First-principles data

With rev-vdW-DF2, we obtain for Rh(hfac)(CO)2 adsorbed on Rh(211) precovered with 5.6 Al per nm² (1.78 nm² cell, hfac: hexafluoroacetylacetonate) (remark: it may split as it lands) a longest C-F bond length within the adsorbate of 1.36 Å.